Simulation summary

We ran PBE on Ba6Sr6Pb4SO3 (Fmm2) and found that its density of states within about 0.4 eV of the Fermi level is 0.143 states/eV per atom.

When YGaO3 (R-3c, No. 167) is calculated with PBEsol, the electron effective mass is 0.51 electron masses.

When the (11-20) facet of Si2GeSn (P3m1, No. 156) (slab thickness 8.1 Å, H-passivated) is calculated with PBEsol, the surface energy relative to the bulk and H2 molecules is 0.208 J/m².

When the (11-20) facet of In3P2As (P3m1, No. 156) (slab thickness = 4.3 Å) is calculated with LDA, the electron affinity is 3.80 eV.